Computed values

We ran r2SCAN+rVV10 on the (001) surface of V2O5·3H2O (C2) and found that its semilocal IP is 9.58 eV and its semilocal electron affinity χ = E_vac − EC is 7.16 eV.
We ran DFT-r2SCAN on ZrTiSn₂O₆ (R3, #146) and found that its cell volume per atom is 17 Å3/atom.